DFT results

N vacancy with added O near the interface of SiO2 on Si3N4, z = 1.1 Å into amorphous SiO$_{2}$, with z = 0 at interface 1
functional: HSE06
remark: one site in one model
net spin moment of the cell at charge +1: 0.00 μ_B
distance from the O atom to its nearest bonded neighbor, Si, in the +1 charge state: 1.716 Å
IAO charge of the O atom, charge state +1: -0.85 e

bare tetragonal W2N(001), of the β-Mo2N type, (dimethylamino)trimethylsilane adsorbed, 1.46 nm² supercell
functional: rev-vdW-DF2//r2SCAN+rVV10
remark: not checked against measurements; its electronic state is in doubt; the slab has a lower form
molecular adsorption energy, E(surface + molecule) − E(surface) − E(molecule): -1.43 eV

the reaction HfBr3* → HfBr2* + Br* on Hf/N-terminated HfN(100)
functional: rev-vdW-DF2
remark: this method missed its lab check; the program warned about an electronic state
forward activation barrier from the adsorbed reactant: 0.28 eV

gas-phase dissociation Sn(OH)(dmap)⁺ → Sn(OH)⁺ + dmap, dmap: 1-dimethylamino-2-propoxo
functional: ωB97M-V//ωB97X-D3(BJ)
remark: not checked against measurements
dissociation energy D_0: 3.02 eV

La in place of Hf at the 180° domain wall on (100) in polar orthorhombic (Pca21) Hf0.5Zr0.5O2, with the tetragonal pattern kept and the polar layers in register, cations ordered in planes that alternate along c, charge -1, defect at (0, 0, 0) of the non-polar parent's cell, one defect per 51 Å² of wall, wall moving with oxygen staying in its cation tetrahedron
functional: r2SCAN+rVV10
remark: not checked against measurements; the fixed cell favours places midway through a step; depends on the cell's width; uncorrected for its images' field, which can attract the wall
activation energy for the domain wall to step through the defect (easier direction): 0.001 eV
activation energy for the domain wall to step through the defect (harder direction): 0.001 eV
overall barrier to wall passage through the defect, lower-barrier direction: 0.388 eV
overall energy barrier for the domain wall to pass the defect, harder direction: 0.389 eV

trigonal platinum dibismuthide (space group P31m, no. 157), r2SCAN-optimized geometry
functional: r2SCAN+SOC
remark: without dispersion, so weakly bound layers or chains may lie too far apart
ρ₀λ product along a (constant mean free path approximation): 44.4 ×10⁻¹⁶ Ω m²
ρ₀λ product along c (constant mean free path approximation): 38.0 ×10⁻¹⁶ Ω m²
ρλ product (constant mean free path, from the direction-averaged conductivity): 42.1 ×10⁻¹⁶ Ω m²

gas-phase reaction AlMe3 → AlMe2 + Me
functional: a collision-limit estimate on ωB97M-V//PBE0-D3(BJ)
remark: not checked against measurements
log10 of the upper limit to the high-pressure-limit rate constant (s⁻¹) at 200 °C: -21.3
log10 of the upper limit to the high-pressure-limit rate constant (s⁻¹) at 300 °C: -14.4
log10 of the upper limit to the high-pressure-limit rate constant (s⁻¹) at 400 °C: -9.6

Y on Mo's site in free-standing monolayer 2H-MoSe2
functional: rev-vdW-DF2
remark: such values missed their lab check
(−1/−2) double acceptor level above the valence band: 1.42 eV
(−1/−2) double acceptor level below the conduction band: 0.07 eV
vacuum-aligned ε(-1/-2): -4.11 eV